DFT results

intermetallic MgZr3 (space group Fmmm, orthorhombic); SevenNet-0 (machine-learned potential); bulk modulus 93 GPa